Calculated properties

Au (Fm-3m), Rh on Au's site at the 1/2⟨110⟩ 60° dislocation, Burgers vector 1/2⟨110⟩, line along ⟨110⟩, glide plane (111), one defect per 8.7 Å of line by PBEsol → distance from Rh to its nearest atom (at the core) 2.78 Å, Löwdin charge of Rh (at the core) -0.20 e, distance of its best site from the core's centre 5.5 Å, excess Voronoi volume of its best site in the clean core -0.7 %
Nb (Im-3m), Rh on Nb's site at the 1/2⟨111⟩ screw dislocation, Burgers vector 1/2⟨111⟩, line along ⟨111⟩, one defect per 8.5 Å of line by PBEsol → distance from Rh to its nearest atom (in the bulk) 2.80 Å, Löwdin charge of Rh (in the bulk) 0.20 e
an extra Rh atom in amorphous ZrO2, charge -1, mean over cells' lowest sites by r²SCAN (remark: this method missed its lab check; a learned potential made the glass) → distance from Rh to its nearest atom 2.06 Å
cubic Ag (Fm-3m, #225), rhodium replacing silver at the pure edge (1/2)⟨110⟩ dislocation, b = 1/2⟨110⟩, ξ ∥ ⟨112⟩, (111) glide plane, defect repeated periodically every 9.9 Å along the line by PBEsol → distance from Rh to its nearest atom (in the bulk) 2.83 Å, Löwdin charge of Rh (in the bulk) -0.33 e
isolated Rh atom dissolved interstitially in an amorphous Si-rich SiN:H dielectric (H atomic fraction 13%), in the -1 charge state, mean over the most stable site of each cell by r²SCAN (remark: this method missed its lab check; the glass is a bond-switching model) → distance from Rh to its nearest atom 2.21 Å